Crystal	Method	ΔEv (CaMg₂As₂ relative to ScN) [eV]	ΔEc (CaMg₂As₂ relative to ScN) [eV]
trigonal CaMg₂As₂(0001) grown on cubic ScN(100)	r²SCAN+rVV10 with HSE06 band edges	0.48	1.40